DFT results

1. ZrHfGeS6 (space group P3m1, No. 156): rVV10 (remark: doubtful: the gap is so narrow that the bands may be inverted) mean electron mass 0.51 m_e
2. Ti4PN2S (space group P-6m2, No. 187): r2SCAN phonon-limited resistivity at 300 K 24 μΩ cm